DFT results

Task: estimate the r²SCAN result for an Ir interstitial defect in monoclinic hafnium oxide (P2<sub>1</sub>/c, #14) (total magnetic moment 0 μB for q = +3 and 1 μB for q = +2) (remark: a lower electronic state was found; such values missed their lab check).
Answer: E(q = +3, R<sub>eq</sub> of q = +2) − E(q = +3, R<sub>eq</sub> of q = +3) 1.60 eV, Huang–Rhys factor for lattice relaxation after the charge-state change +2 → +3, evaluated in charge state +3 40, ħΩ (charge +3, +3/+2 configuration coordinate) 35 meV, E(q = +2, R<sub>eq</sub> of q = +3) − E(q = +2, R<sub>eq</sub> of q = +2) 2.36 eV, Huang–Rhys factor for lattice relaxation after the charge-state change +3 → +2, evaluated in charge state +2 60 and ħΩ (charge +2, +3/+2 configuration coordinate) 37 meV

Q: What does DD-r²SCAN give for a vacancy of C next to a vacancy of Si in 4H-SiC (P63mc) (on the hexagonal site of C and the quasi-cubic site of Si, net spin 0 μB at charge -2 and 1 μB at charge -3) (remark: such values missed their lab check)?
A: The E(q = -2, R<sub>eq</sub> of q = -3) − E(q = -2, R<sub>eq</sub> of q = -2) is 0.49 eV, the Huang–Rhys factor for lattice relaxation after the charge-state change -3 → -2, evaluated in charge state -2 is 12, the ħΩ (charge -2, -2/-3 configuration coordinate) is 37 meV, the E(q = -3, R<sub>eq</sub> of q = -2) − E(q = -3, R<sub>eq</sub> of q = -3) is 0.50 eV, the Huang–Rhys factor for lattice relaxation after the charge-state change -2 → -3, evaluated in charge state -3 is 11 and the ħΩ (charge -3, -2/-3 configuration coordinate) is 39 meV.